Simulation summary

Task: estimate the RPBE//rev-vdW-DF2 result for the decomposition of adsorbed Ru(acac)3 to adsorbed Ru(acac)2 and adsorbed acetylacetonate on the ruthenium (0001) surface precovered with 13.2 aluminum atoms per square nanometer (1.59 nm² cell, acac: acetylacetonate) (remark: the surface itself rearranges; the search may have missed a lower arrangement of the layer; DFT didn't follow the whole path; the reactant is unbound in this method, so this means little).
Answer: activation barrier relative to the adsorbed reactant 0.24 eV

Q: What does r²SCAN+rVV10//rev-vdW-DF2 give for the reaction MoCp2* → Mo(Cp)* + (Cp)* on Si-terminated hexagonal MoSi2(10-11) (remark: the same calculation in rev-vdW-DF2 missed its lab check; the surface itself rearranges)?
A: The activation barrier relative to the adsorbed reactant is 1.25 eV.

Task: estimate the r²SCAN+rVV10//rev-vdW-DF2 result for the cyclo[C(CH3)(SiCl)CHCHCHCH]* → cyclo[C(CH3)(Si)CHCHCHCH]* + Cl* step on ZrSi2(021) (Si termination, axes c < a < b) (remark: the same calculation in rev-vdW-DF2 missed its lab check).
Answer: activation barrier relative to the adsorbed reactant 0.41 eV

Task: estimate the r²SCAN+rVV10//rev-vdW-DF2 result for iodine transfer from adsorbed SiIOCH3 to the Si-terminated HfSi(210) surface (b < c < a setting) to form adsorbed SiOCH3 (remark: the same calculation in rev-vdW-DF2 missed its lab check).
Answer: activation barrier relative to the adsorbed reactant 0.13 eV

Task: estimate the rev-vdW-DF2 result for the reaction AlH(Me-amd)* → AlH* + Me-amd* on Al-terminated Ni2Al3(10-11) (Me-amd: N,N'-dimethylacetamidinate) (remark: this method missed its lab check).
Answer: activation barrier relative to the adsorbed reactant 0.74 eV

Task: estimate the optB88-vdW//rev-vdW-DF2 result for BH2OC(CF3)(CHC(CF3)(O))* → hfac* + BH2* on Rh(100) (hfac: hexafluoroacetylacetonate) (remark: the same calculation in rev-vdW-DF2 missed its lab check; a lower, chelated state may have been missed).
Answer: activation barrier relative to the adsorbed reactant 0.66 eV

Q: What does rev-vdW-DF2 give for the reaction TiCpCl3* → TiCl3* + (Cp)* on Al-terminated γ-TiAl(110) precovered with 7.3 CH3 per nm² (1.37 nm² cell) (remark: this method missed its lab check on clean surfaces' barriers; the surface itself rearranges; the layer rearranges into a lower form than its reference; the saddle has no imaginary mode on a rigid slab; the program warned about an electronic state; counts from the reactant's rearranged layer; a lower path may have been missed; DFT didn't follow the whole path)?
A: The activation barrier relative to the adsorbed reactant is 1.69 eV.

Task: estimate the optB88-vdW//rev-vdW-DF2 result for cleavage of HCO* into CO* + H* on a D0₂₃ ZrAl3(110) slab terminated by Al (remark: the same calculation in rev-vdW-DF2 missed its lab check; the barrier may be too low, as DFT didn't follow the whole path).
Answer: activation barrier relative to the adsorbed reactant 1.18 eV